Computed values

Au adatom on a free-standing 1T-ZrS2 monolayer containing a single top-layer S vacancy, adsorption from the upper side, relaxed | r2SCAN+rVV10 (remark: the spin state depends on the k-mesh) | Hirshfeld moment of Au: 0.01 μB | net spin moment: 1 μB
one Au atom on unsupported monolayer 1H-MoS2 with a 21.8° tilt boundary of pentagon-heptagon pairs, S-S bonded, as adsorbed | r2SCAN+rVV10 (remark: the spin state depends on the k-mesh) | Hirshfeld moment of Au: 0.00 μB | net spin moment: 3 μB